## a-Al0.8B0.2O1.091N0.273
r2SCAN meta-GGA results
remark: a learned potential made the glass
ε(0): 8.23

## amorphous Zr70Al30 oxide
r2SCAN+rVV10 results
remark: a learned potential made the glass
mass density ρ_m: 4.936 g/cm³
E-modulus: 144 GPa
average number of nearest neighbors per cation: 6.02
average bond length: 2.057 Å
energy of formation from the elements: -3.54 eV per atom

## a-Sb22Ge15Se63
r2SCAN meta-GGA results
remark: a learned potential made the glass
ε(0): 14.8

## amorphous 40.8Ta2O5-26.8SiO2-22.5TiO2-9.9HfO2 (mol%)
r2SCAN+rVV10 results
remark: a learned potential made the glass
mass density ρ_m: 6.152 g/cm³
E-modulus: 93.6 GPa
average number of nearest neighbors per cation: 5.30
average bond length: 1.908 Å
energy of formation from the elements: -3.09 eV per atom

## a-Zr0.91Hf0.09O1.24N0.507
r2SCAN with HSE06's shift results
remark: a learned potential made the glass
theoretical optical band gap (Tauc): 3.42 eV
n at 633 nm: 2.415

## amorphous 60.7SiO2-34.6MgO-4.7Ta2O5 (mol%)
HSE06 hybrid DFT results
remark: a learned potential made the glass
theoretical band gap including tail states: 5.06 eV

## amorphous 53.8Al2O3-46.2CaO (mol%)
r2SCAN with HSE06's shift results
remark: a learned potential made the glass
theoretical optical band gap (Tauc): 5.41 eV
n at 633 nm: 1.690

## amorphous Ti47Zn27Ta15Ge11 oxide
r2SCAN+rVV10 results
remark: a learned potential made the glass
mass density ρ_m: 5.100 g/cm³
E-modulus: 103 GPa
average number of nearest neighbors per cation: 5.17
average bond length: 1.939 Å
energy of formation from the elements: -2.73 eV per atom

## a-Ga19As10S71
r2SCAN with HSE06's shift results
remark: a learned potential made the glass
n at 1550 nm: 2.283

## a-Ge21As13Se66
r2SCAN with HSE06's shift results
remark: a learned potential made the glass
n at 1550 nm: 2.521

## a-Ge39Te50Se11
r2SCAN with HSE06's shift results
remark: a learned potential made the glass; this method failed a lab check: Tauc gap, between like materials
theoretical optical band gap (Tauc): 0.461 eV

## amorphous Sn52In38Si10 oxide
r2SCAN meta-GGA results
remark: a learned potential made the glass
ε(0): 13.7

## a-Sb43Ga17Ge10Se30
r2SCAN with HSE06's shift results
remark: a learned potential made the glass; this method failed a lab check: Tauc gap, between like materials
theoretical optical band gap (Tauc): 0.391 eV

## amorphous Si58Mg37Zr5 oxynitride with 22% N
r2SCAN+rVV10 results
remark: a learned potential made the glass
mass density ρ_m: 2.902 g/cm³
E-modulus: 119 GPa
average number of nearest neighbors per cation: 4.35
average bond length: 1.851 Å
energy of formation from the elements: -2.57 eV per atom

## amorphous Si50Al33Sr17 oxide
r2SCAN with HSE06's shift results
remark: a learned potential made the glass
theoretical optical band gap (Tauc): 6.34 eV
n at 633 nm: 1.566

## amorphous In33Zn30Al23Ga14 oxide
r2SCAN meta-GGA results
remark: a learned potential made the glass
ε(0): 12.6

## amorphous Zr90Si10 oxide
r2SCAN with HSE06's shift results
remark: a learned potential made the glass
theoretical optical band gap (Tauc): 5.12 eV
n at 633 nm: 2.123

## a-Ge30Si28Se42
r2SCAN with HSE06's shift results
remark: a learned potential made the glass
n at 1550 nm: 3.224

## a-La0.47Hf0.3Al0.23O0.66N0.66
r2SCAN meta-GGA results
remark: a learned potential made the glass
ε(0): 21.2

## amorphous 68.9Ta2O5-19.8Al2O3-11.3TiO2 (mol%)
r2SCAN meta-GGA results
remark: a learned potential made the glass
ε(0): 14.5

## a-La0.77Zr0.23O1.497N0.079
r2SCAN+rVV10 results
remark: a learned potential made the glass
mass density ρ_m: 6.060 g/cm³
E-modulus: 85.2 GPa
average number of nearest neighbors per cation: 6.36
average bond length: 2.398 Å
energy of formation from the elements: -3.57 eV per atom

## amorphous 22.7In2O3-41.7SnO2-35.6ZnO (mol%)
r2SCAN meta-GGA results
remark: a learned potential made the glass
ε(0): 15.3

## amorphous Sb24As12Ge11.5Se52.5
r2SCAN+D3 results
remark: a learned potential made the glass
form. energy: -0.124 eV per atom

## amorphous 72.2ZnO-16.7SnO2-7.2Al2O3-3.9Ga2O3 (mol%)
r2SCAN+rVV10 results
remark: a learned potential made the glass
mass density ρ_m: 5.372 g/cm³
E-modulus: 101 GPa
average number of nearest neighbors per cation: 4.46
average bond length: 1.969 Å
energy of formation from the elements: -1.86 eV per atom